DFT results

compound & space group & system & functional & remark & result \\
\hline
lanthanum silver copper germanide La₂AgCu₄Ge₃ & P-4m2 & Ga replacing Ge (Ga_Ge) (4-fold site), 1/12 substitution & GGA-PBEsol & - & DOS within ~0.4 eV of EF 0.439 states/eV per atom \\
RhCo2 & P4/nmm & (100) surface, 6.5 Å film & r2SCAN meta-GGA & - & magnetization M 1.55 μB per atom \\
ZrTi₂Al₅ intermetallic & C2/m & neutral missing Al atom (v_Al) (next to 6 Al, 4 Ti and 2 Zr), 32-atom host supercell, chemical potentials taken from the elemental phases & GGA-PBEsol & doubtful: it relaxed to a cell whose proportions differ from the given one's by over 8% & E_f 2.63 eV \\
Ga₂BAs₃(100) surface & I-4m2 & 7.5 Å thick & r2SCAN meta-GGA & - & calculated bandgap 0.33 eV \\